{"formula": "freestanding (111)-oriented film of R3-phase HfO2 (5 cation layers thick)", "case": "indexed on a 5.1 × 5.1 × 5.1 Å cell, with 1 × (OH⁻ added on the positive face and H⁺ added on the negative face) per 44 Å² cell, faces named by its polarization as cut", "xc": "r2SCAN+rVV10", "remark": "not checked against measurements; the film left that phase as it relaxed, and what it became depends on the search", "average cation–OH bond length for 2-fold coordinated OH on the negative polar surface [Å]": 2.18, "mean q_Bader of OH bound to 2 cations (P− surface) [e]": -0.70}
{"formula": "a free-standing (111) film of 5 cation layers cut from polar orthorhombic (Pca21) ZrO2", "case": "polar axis c, 1×2 cell, with 3 × (OH⁻ added on the positive face and H⁺ added on the negative face) per 92 Å² cell", "xc": "r2SCAN+rVV10", "remark": "not checked against measurements", "mean bond distance to the cations for 2-coordinate OH on the positively polarised face [Å]": 2.21, "mean Bader charge of μ_2-OH on the face at the positive end of the polarization [e]": -0.70}